Calculated properties

We ran DD-RSH-CAM with spin-orbit coupling on cubic zinc telluride and found that its calculated band gap is 2.47 eV. Experiment gives it a band gap of 2.25 eV (sphalerite, at Γ). We ran r2SCAN on Sc₄Zr₄C₇ (space group I4/mmm) and found that its calculated band gap is 0.00 eV.